First-principles data

According to DFT-r2SCAN, SrGeP₂O₈ (C2/m, #12) (-1.2% (001) biaxial strain) has a longest distance from P to its first shell of neighbours of 1.550 Å and a strain normal to the (001) plane of 0.659 %.